Calculated properties

## elpasolite Cs2NaInF6
r²SCAN results
calculated energy band gap: 6.51 eV

## tetragonal Ga4SnAs2Se (I-42m)
HSE06 results
calculated energy band gap: 0.95 eV

## alpha-CaAlF5
HSE06 results
calculated energy band gap: 9.70 eV

## orthorhombic SrZn2O3 (Immm)
DD-r2SCANH with spin-orbit coupling results
calculated energy band gap: 3.99 eV

## monoclinic Cs3Nb2S11 (P2_1/c)
r2SCAN+rVV10 results
calculated energy band gap: 1.71 eV

## orthorhombic Ba5Bi3F (Pnma)
HSE06 results
calculated energy band gap: 1.32 eV

## monoclinic Si2SeS (P2_1/m)
r2SCAN+rVV10 results
calculated energy band gap: 0.00 eV

## wurtsalt ZnZrN2
HSE06 results
calculated energy band gap: 3.21 eV

## cubic MoF6
HSE06 results
calculated energy band gap: 6.09 eV

## tetragonal Ba3Lu2O6 (I4/mmm)
r2SCANh results
calculated energy band gap: 3.64 eV

## monoclinic V5Te8 (C2/m)
r²SCAN results
calculated energy band gap: 0.00 eV

## Al2Si2O7 (C2/c)
DD-RSH-CAM results
calculated energy band gap: 9.69 eV

## tetragonal PbSnO4 (I-4)
HSE06 results
calculated energy band gap: 2.63 eV

## NaSr2UF8 (I4/mmm)
r2SCAN+U results
calculated energy band gap: 1.59 eV

## ScCrOSe2 (Pnma)
HSE06 results
calculated energy band gap: 1.41 eV

## SrCu3O4 (Pm-3n)
r2SCAN+U results
calculated energy band gap: 0.76 eV